crystal	symmetry	system	lab value	theory	remark	result
tetragonal CuN₃ (copper(I) azide)	I4₁/amd, no. 141	-	-	the Bethe-Salpeter equation (on r2SCAN's bands)	-	BSE binding energy of the lowest singlet exciton 0.301 eV; polarization-maximized oscillator strength of the lowest bright excitonic transition 0.5 per nm³; total oscillator strength of the lowest bright exciton 0.32 per nm³; splitting between the lowest singlet and the first non-dark singlet 0.000 meV; E(first bright exciton) − E(S1) 0.000 meV
delafossite cuprous ferrite	-	-	-	r2SCAN+U	-	calculated Kane parameter Ep for the transition across the lowest direct bandgap 0.27 eV; calculated absorption onset offset E_onset − Eg 0.15 eV; birefringence at a wavelength of 589 nm 0.276; refractive index at 589 nm 2.77
tetragonal MgTc₂B₂	P4/mbm, no. 127	-	-	r2SCAN	-	elastic shear modulus 182 GPa; elastic modulus (E) 441 GPa
rhombohedral Li₂HfTiRh₂GeSi	R3m, no. 160	temperature: 900, bands: hse06, carriers: holes, doping: 19	-	strained cells' stresses (r2SCAN)	-	P-wave modulus M as provided to AMSET 261 GPa
rhombohedral Au₃SbS₃(101̄1) slab	R3c, no. 161	-	-	r2SCAN+rVV10	may be polar	specific surface energy 0.64 J/m²
aragonite (calcium carbonate)	-	-	shear modulus 39 GPa (aragonite, 298 K, polycrystalline average), Young's modulus 92.6 GPa (aragonite)	r2SCAN	-	elastic shear modulus 39 GPa; elastic modulus (E) 99 GPa
tetragonal Cd₂AsI	I4̄2d, no. 122	-	-	r2SCAN+rVV10	-	mean atomic volume 33.3 A^3/atom
monoclinic GaRh₃O₆	Pc, no. 7	-	-	r2SCAN	-	bulk elastic modulus 244 GPa
Th2C3	I-43d	-	-	r2SCAN	-	Ep,mid/Ep,max of the three principal plasma energies 1; solar absorptance αs (flat surface) 49 %; light transmittance τv of a layer of thickness 10 nm under daylight illumination 25 %; −ε1/ε2 at 633 nm 0.00; 633 nm reflectivity 44 %; reflectivity difference ΔR between polarisations at λ = 633 nm 0 points
orthorhombic ordered Hg₀.₅Cd₀.₅Te	Cmmm, no. 65	-	-	r2SCAN+rVV10	-	enthalpy of formation -0.28 eV atom⁻¹
monoclinic BaCaTaN₃	Cc, no. 9	-	-	r2SCAN	-	mean atomic volume 18.8 A^3/atom
perovskite barium hafnium sulfide	-	temperature: 600, bands: hse06, carriers: electrons, doping: 19	-	AMSET without the carriers' screening of phonons (r2SCAN's bands fitted to HSE06's, with spin-orbit coupling)	-	AMSET-predicted Seebeck coefficient α at 600 K for 10¹⁹ cm⁻³ electron doping -376 μV K⁻¹; (S²σ)_max (n-type, T = 600 K, AMSET) 14.3 μW/(cm K²); maximum n-type power factor along the best axis at 600 K (AMSET) 15.5 μW/(cm K²); n-type power factor anisotropy at 600 K (AMSET, best-axis peak over worst-axis value at the same doping) 1.1; peak dimensionless figure of merit for electron carriers at 600 K with an assumed phonon thermal conductivity κph 0.47
monoclinic Bi₂SbAsO₈	P2₁, no. 4	-	-	HSE06	-	calculated band gap 4.02 eV
cubic AlP₃N₆	Ia3̄, no. 206	-	-	DD-RSH-CAM	-	calculated DD-RSH-CAM Eg(min. direct) − Eg(fundamental) 0.26 eV
α-dicobalt silicide	-	-	-	r2SCAN	-	bulk elastic modulus 237 GPa
monoclinic Cs₂RbAsTe₃(201) slab	C2/c, no. 15	-	-	r2SCAN+rVV10	-	specific surface energy 0.30 J/m²
cubic Sr₂AlRhO₆	Fm3̄m, no. 225	-	-	r2SCAN	-	photon-energy span of the optically clear window above the lowest-lying plasmon mode 0.16 eV; C* value in CIELAB colour space 11; CIE L* 39; CIELAB a* 9; CIELAB yellow-blue coordinate b* 5; minimum plasma energy over polarizations 0.38 eV
orthorhombic HgBe₂Te₃	Fdd2, no. 43	-	-	HSE06	-	calculated band gap 2.13 eV
orthorhombic ordered In₀.₂₅Ga₀.₇₅Se	Pnma, no. 62	-	-	HSE06	-	calculated smallest direct band-gap energy Eg,dir 1.90 eV
monoclinic Be₂AlSi₃O₅N₃	Pm, no. 6	-	-	HSE06	-	calculated band gap 5.12 eV
orthorhombic Zn₂GaSbSe₂(010) slab	Imm2, no. 44	-	-	r2SCAN	-	specific surface energy 0.38 J/m²
tetragonal LaMgTaO₅	P4/nmm, no. 129	-	-	r2SCAN	-	low-frequency dielectric constant 10.0
cubic PbSi	F4̄3m, no. 216	-	-	r2SCAN	-	enthalpy of formation 0.41 eV atom⁻¹
hexagonal InAlO₃	P6₃/mmc, no. 194	-	-	HSE06	-	calculated smallest direct band-gap energy Eg,dir 4.44 eV
cubic W₂ReTc	Fm3̄m, no. 225	-	-	r2SCAN	-	mean atomic volume 15.2 A^3/atom
monoclinic Ni₃Si₂(012) slab	P2₁/m, no. 11	ISPIN = 1	-	r2SCAN	-	specific surface energy 1.76 J/m²
tetragonal Hf₂Si₃(118) slab	I4̄m2, no. 119	-	-	r2SCAN+rVV10	-	specific surface energy 2.14 J/m²
orthorhombic Ti₂Cu₂B₃	Cmcm, no. 63	-	-	r2SCAN, at 300 K with vibrations	-	phonon-corrected volume V at 300 K from the r2SCAN meta-GGA 10.09 A^3/atom
Cs2LiTaO4	Cmc21	(010) surface	-	r2SCAN	-	specific surface energy 0.16 J/m²
rhombohedral Hf₁₄Zr₂C₉	R3̄m, no. 166	-	-	r2SCAN	-	theoretical density 11.64 g/cc; energy above the convex hull of competing phases 19 meV/atom; cohesive energy Ec 7.63 eV atom⁻¹; DOS at the Fermi level 0.32 per eV per atom
orthorhombic Li₁₃I₁₇	Fmm2, no. 42	-	-	r2SCAN+D4	without LO-TO splitting	highest phonon wavenumber at q = 0 (without LO–TO splitting) 405 cm-1
MgSb2O4	P42/mbc	-	-	HSE06	-	calculated band gap 3.34 eV